Simulation summary

Within PET-OMat-S+D3(BJ) (machine-learned potential), Zn₆SeSTe₄ [I222, no. 23] is found to have a frequency of the lowest Γ-point optical mode (negative values denote imaginary frequencies) of 50.08 1/cm.
Within rVV10, As₂S₃ [Pnma, no. 62] (fixed Sb₂S₃ cell) is found to have a frequency of the lowest Γ-point optical mode (negative values denote imaginary frequencies) of -91.53 1/cm.
YInAl₂N₄ [I4̄, no. 82] was studied in PBEsol, where its frequency of the lowest Γ-point optical mode (negative values denote imaginary frequencies) equals 162.6 1/cm, its direction-averaged optical dielectric constant equals 6.249, its long-wavelength index of refraction (isotropic average) equals 2.500 and its birefringence n_∥ − n_⊥ relative to the optic axis equals -0.059.
Ti6Mn3TlSn2 [Cmmm] was studied in PET-OMat-S (machine-learned potential), where its frequency of the lowest Γ-point optical mode (negative values denote imaginary frequencies) equals 70.73 1/cm.
Within PBEsol, CaBeGe [F4̄3m, no. 216] is found to have a frequency of the lowest Γ-point optical mode (negative values denote imaginary frequencies) of 265.9 1/cm, a direction-averaged optical dielectric constant of 13.70, a long-wavelength index of refraction (isotropic average) of 3.701 and a birefringence n_∥ − n_⊥ relative to the optic axis of 0.000.
Al4GaPAs4 [R3m] was studied in PET-MAD-S 1.6 (machine-learned potential), where its frequency of the lowest Γ-point optical mode (negative values denote imaginary frequencies) equals 49.43 1/cm.
Within PBEsol, ordered In₀.₆Ga₀.₄As₀.₂P₀.₈ [Imm2, no. 44] is found to have a frequency of the lowest Γ-point optical mode (negative values denote imaginary frequencies) of 44.66 1/cm, a mean κ_lat (T = 300 K) of 17.77 W/mK and a lattice thermal conductivity (κ_xx + κ_yy + κ_zz)/3 at 300 K with one isotope per element of 18.00 W/mK.
Within SevenNet-0 (machine-learned potential), MgSc₂ZrO₆ [R3, no. 146] is found to have a frequency of the lowest Γ-point optical mode (negative values denote imaginary frequencies) of 176.6 1/cm.
NaGaSTe [Cc, no. 9] was studied in PBEsol, where its frequency of the lowest Γ-point optical mode (negative values denote imaginary frequencies) equals 36.87 1/cm, its direction-averaged optical dielectric constant equals 6.027 and its long-wavelength index of refraction (isotropic average) equals 2.455.
VTe2 [P-3m1] (+3.6% shear strain between [1-100] and [0001]) was studied in rVV10, where its frequency of the lowest Γ-point optical mode (negative values denote imaginary frequencies) equals 96.44 1/cm.
HfPdCuSn₂ [I4̄m2, no. 119] was studied in PBEsol, where its frequency of the lowest Γ-point optical mode (negative values denote imaginary frequencies) equals 56.02 1/cm.
KLi₂SbS₄ [I4̄2m, no. 121] (+3% shear, axes [110] and [001]) was studied in PBEsol, where its frequency of the lowest Γ-point optical mode (negative values denote imaginary frequencies) equals 82.06 1/cm, its direction-averaged optical dielectric constant equals 4.725 and its long-wavelength index of refraction (isotropic average) equals 2.174.
Within r²SCAN, pyrochlore Lu2Ti2O7 [Fd-3m] (+1% biaxial strain in the (001) plane, other dimensions held) is found to have a frequency of the lowest Γ-point optical mode (negative values denote imaginary frequencies) of -40.11 1/cm, a direction-averaged optical dielectric constant of 5.481, a long-wavelength index of refraction (isotropic average) of 2.341 and a birefringence n_∥ − n_⊥ relative to the optic axis of -0.009.
TaVMoIr [F4̄3m, no. 216] was studied in PBEsol, where its frequency of the lowest Γ-point optical mode (negative values denote imaginary frequencies) equals 137.3 1/cm, its λ_e-ph equals 0.748 and its mean free path of electrons at 300 K equals 2.329 nm.
Within PBEsol, Ba2LaTaO6 [C2/m] is found to have a frequency of the lowest Γ-point optical mode (negative values denote imaginary frequencies) of 65.46 1/cm.
Sc₆GaN₇ [I4/mmm, no. 139] was studied in PBEsol, where its frequency of the lowest Γ-point optical mode (negative values denote imaginary frequencies) equals -39.48 1/cm.
MnCo2Sn [Fm-3m] (-1.5% uniaxial strain along [110]) was studied in SevenNet-l3i5 (machine-learned potential), where its frequency of the lowest Γ-point optical mode (negative values denote imaginary frequencies) equals 118.5 1/cm.
Within BLYP, Si4GeSn3 [P-43m] is found to have a frequency of the lowest Γ-point optical mode (negative values denote imaginary frequencies) of 75.62 1/cm.
ScGeSe₃ [Cmc2₁, no. 36] ((010) biaxial strain, ε_∥ = +1%, ε_⊥ = 0) was studied in r2SCAN+rVV10, where its frequency of the lowest Γ-point optical mode (negative values denote imaginary frequencies) equals 17.39 1/cm.
GeTiO4 [Cc] was studied in PBEsol, where its frequency of the lowest Γ-point optical mode (negative values denote imaginary frequencies) equals 13.44 1/cm.
Within PBEsol, ordered Mg₀.₂₅Zn₀.₇₅Se [Pm, no. 6] is found to have a frequency of the lowest Γ-point optical mode (negative values denote imaginary frequencies) of 49.08 1/cm, a direction-averaged optical dielectric constant of 6.583 and a long-wavelength index of refraction (isotropic average) of 2.566.
YSc₃GaN₅ [R3m, no. 160] was studied in r²SCAN, where its frequency of the lowest Γ-point optical mode (negative values denote imaginary frequencies) equals 86.51 1/cm.
Within PET-OMat-S+D3(BJ) (machine-learned potential), Sc₂SbAsO₆ [R3m, no. 160] is found to have a frequency of the lowest Γ-point optical mode (negative values denote imaginary frequencies) of -33.90 1/cm.
Within PBEsol, ordered Sr₀.₅Ca₀.₅O [P4/mmm, no. 123] is found to have a frequency of the lowest Γ-point optical mode (negative values denote imaginary frequencies) of 132.7 1/cm, a mean κ_lat (T = 300 K) of 6.133 W/mK, a lattice thermal conductivity perpendicular to the c axis at 300 K of 6.223 W/mK and a lattice thermal conductivity (κ_xx + κ_yy + κ_zz)/3 at 300 K with one isotope per element of 6.155 W/mK.